First-principles data

near-interface Ge dangling bond with three Ge back-bonds at SiO2/Ge(001), 0.7 Å into the Ge from interface 1, total charge 0, reaction: Ge• + HF → Ge-F + H by LC-ωPBE (remark: one path at one site in one model; an end point may not be fully relaxed; not checked against measurements) → reaction energy from separated reactants to separated products 1.14 eV